Computed values

DFT (r2SCAN) gives the scandium indium gallium nitride Sc2InGaN4 (#156) (under uniaxial strain of -0.8% in the [0001] direction) an energy relative to the unstrained cell of 0.314 meV/atom and a uniaxial stress, positive in tension of -0.771 GPa.
rVV10 gives MgMoSe4 (C2/c) (+3% biaxial strain in the (010) plane) an energy relative to the unstrained cell of 9.561 meV/atom and a mean in-plane stress, positive in tension of 1.987 GPa.
DFT-PBEsol predicts that Sn2OFBr (#67) (strained +1.8% in shear between [010] and [001]) has an energy relative to the unstrained cell of 0.287 meV/atom and a shear stress of 0.267 GPa.
DFT (r2SCAN) gives AlB3N4 (#215) (under uniaxial strain of +3% in the [111] direction) an energy relative to the unstrained cell of 12.29 meV/atom and a uniaxial stress, positive in tension of 18.56 GPa.
DFT-PBEsol predicts that scheelite-type LuVO4 (I41/a) (+3% shear strain between [100] and [001]) has an energy relative to the unstrained cell of 1.843 meV/atom and a shear stress of 1.756 GPa.
PET-OMat-S (machine-learned potential) predicts that MgPb2Se3 (P-3m1) (+2.4% biaxial strain in the (0001) plane, other dimensions held) has an energy relative to the unstrained cell of 9.697 meV/atom and a mean in-plane stress, positive in tension of 2.296 GPa.
DFT-PBEsol gives α-CdP2 (+2.4% biaxial strain parallel to (001), zero out-of-plane strain) an energy relative to the unstrained cell of 11.58 meV/atom and a mean in-plane stress, positive in tension of 3.206 GPa.
DFT (r2SCAN) predicts that Li2Ta2SeS3 (#156) (under uniaxial strain of +1.5% in the [1-100] direction) has an energy relative to the unstrained cell of 2.093 meV/atom and a uniaxial stress, positive in tension of 2.728 GPa.
DFT-PBEsol gives Pb5SnS4Se2 (#164) (ε_biax = +1.2% in the (11-20) plane) an energy relative to the unstrained cell of 1.877 meV/atom and a mean in-plane stress, positive in tension of 1.024 GPa.
DFT-PBEsol gives PbSiO3 (Pm-3m) (-4.5% biaxial strain in the (001) plane, other dimensions held) an energy relative to the unstrained cell of 72.70 meV/atom and a mean in-plane stress, positive in tension of -28.81 GPa.
AM05 gives the barium molybdenum oxide Ba3MoO6 (#12) (ε_biax = +1.5% in the (001) plane) an energy relative to the unstrained cell of 2.181 meV/atom and a mean in-plane stress, positive in tension of 1.480 GPa.
DFT-PBEsol predicts that the strontium tantalum oxide Sr2Ta2O7 (#63) (strained +3.38% in shear between [100] and [001]) has an energy relative to the unstrained cell of 4.923 meV/atom and a shear stress of 3.361 GPa.
DFT (r2SCAN) predicts that Cd2Zn2S3Se (#35) (+3.6% axial strain along [010] at fixed cross-section) has an energy relative to the unstrained cell of 9.327 meV/atom and a uniaxial stress, positive in tension of 3.501 GPa.
HSE12s predicts that intermetallic MgZrZn (#129) (ε_biax = +2.4% in the (001) plane) (remark: doubtful) has an energy relative to the unstrained cell of 4.251 meV/atom.
DFT (LDA) gives intermetallic HfAuAl (#216) (ε_biax = +0.5% in the (001) plane) an energy relative to the unstrained cell of 0.632 meV/atom and a mean in-plane stress, positive in tension of 1.044 GPa.
rigid-ion Morse (force field) gives ordered Sn0.5Si0.5O2 (#65) (ε_biax = +1% in the (010) plane) an energy relative to the unstrained cell of 4.223 meV/atom and a mean in-plane stress, positive in tension of 6.569 GPa.
r2SCAN+SOC gives weberite-type La3TaO7 (under uniaxial strain of -2% in the [010] direction) an energy relative to the unstrained cell of 2.749 meV/atom and a uniaxial stress, positive in tension of -2.976 GPa.
MACE-MPA-0 (machine-learned potential) gives SrCO3 (#160) (under uniaxial strain of -1% in the [1-100] direction) an energy relative to the unstrained cell of 0.437 meV/atom and a uniaxial stress, positive in tension of -1.014 GPa.
DFT-PBEsol gives ordered Ga0.2Al0.8N (#44) (under uniaxial strain of -0.5% in the [100] direction) an energy relative to the unstrained cell of 0.272 meV/atom and a uniaxial stress, positive in tension of -1.542 GPa.
PET-OMat-S (machine-learned potential) gives intermetallic Mn3Pt2 (#123) (under uniaxial strain of +1% in the [100] direction) (remark: not the ground state) an energy relative to the unstrained cell of 0.501 meV/atom and a uniaxial stress, positive in tension of 1.114 GPa.
DFT (r2SCAN) predicts that the cesium aluminum selenide CsAlSe3 (#9) (ε_biax = +1.6% in the (001) plane) has an energy relative to the unstrained cell of 1.036 meV/atom and a mean in-plane stress, positive in tension of 0.324 GPa.
DFT (r2SCAN) gives ordered PbSe0.5Te0.5 (#129) (ε_biax = +0.8% in the (001) plane) an energy relative to the unstrained cell of 1.595 meV/atom and a mean in-plane stress, positive in tension of 0.969 GPa.
EAM (force field) gives intermetallic Ti3MoCuNi (#139) (ε_biax = +1% in the (110) plane) an energy relative to the unstrained cell of 1.311 meV/atom and a mean in-plane stress, positive in tension of 1.374 GPa.
PET-OMat-S (machine-learned potential) predicts that the vanadium cobalt silicide VCoSi (#216) (ε_biax = +1.6% in the (001) plane) has an energy relative to the unstrained cell of 6.912 meV/atom and a mean in-plane stress, positive in tension of 5.175 GPa.
PET-OMat-S (machine-learned potential) gives intermetallic V2Sn (#139) (ε_biax = +1% in the (100) plane) an energy relative to the unstrained cell of 2.145 meV/atom and a mean in-plane stress, positive in tension of 2.151 GPa.
DFT (r2SCAN) predicts that Mg5ZnO6 (P-3m1) (+1.5% biaxial strain in the (0001) plane) has an energy relative to the unstrained cell of 4.900 meV/atom and a mean in-plane stress, positive in tension of 5.787 GPa.
PET-OMAD-S+D3(BJ) (machine-learned potential) predicts that 2H-WS2 (under uniaxial strain of +2% in the [11-20] direction) has an energy relative to the unstrained cell of 4.857 meV/atom and a uniaxial stress, positive in tension of 4.685 GPa.
OFR2 gives BeZn3Te4 (I-42m) (+1% biaxial strain in the (001) plane) an energy relative to the unstrained cell of 0.869 meV/atom and a mean in-plane stress, positive in tension of 0.762 GPa.
GFN1-xTB (tight binding) gives In4P2AsSb (#156) (ε_biax = -3% in the (0001) plane) an energy relative to the unstrained cell of 15.18 meV/atom and a mean in-plane stress, positive in tension of -2.816 GPa.
DFT (r2SCAN) predicts that NaAlAsH (#186) (under uniaxial strain of -2% in the [11-20] direction) has an energy relative to the unstrained cell of 2.249 meV/atom and a uniaxial stress, positive in tension of -1.954 GPa.
PET-OMAD-S+D3(BJ) (machine-learned potential) gives CuNbO3 (C2/m) (+0.8% biaxial strain in the (001) plane) an energy relative to the unstrained cell of 0.618 meV/atom and a mean in-plane stress, positive in tension of 0.944 GPa.
DFT (r2SCAN) predicts that MgCd2S2Te (#156) (ε_biax = +1.5% in the (0001) plane) has an energy relative to the unstrained cell of 3.402 meV/atom and a mean in-plane stress, positive in tension of 1.296 GPa.